Simulation summary

Within DFT (PBEsol), NaPdSb [#63] is found to have a line resistivity at 8 nm linewidth and 300 K (square cross-section) of 121.1 micro-ohm cm.
Th3Al3Si [#44] was studied in DFT (PBEsol), where its line resistivity at 8 nm linewidth and 300 K (square cross-section) equals 42.7 micro-ohm cm.
Within DFT (PBEsol), Co2NiSi6 [#164] is found to have a line resistivity at 8 nm linewidth and 300 K (square cross-section) of 22.0 micro-ohm cm.
LiPt [#187] was studied in DFT (PBEsol), where its line resistivity at 8 nm linewidth and 300 K (square cross-section) equals 7.8 micro-ohm cm.
LaNiP [#194] was studied in DFT (PBEsol), where its line resistivity at 8 nm linewidth and 300 K (square cross-section) equals 46.2 micro-ohm cm.
Hf3ZnC2 [#164] was studied in DFT (PBEsol), where its line resistivity at 8 nm linewidth and 300 K (square cross-section) equals 36.3 micro-ohm cm.
CsRuIrAs2 [I-4m2] was studied in DFT (PBEsol), where its line resistivity at 8 nm linewidth and 300 K (square cross-section) equals 38.6 micro-ohm cm.
Within DFT (PBEsol), Th3Ti2N6 [#139] is found to have a line resistivity at 8 nm linewidth and 300 K (square cross-section) of 68.0 micro-ohm cm.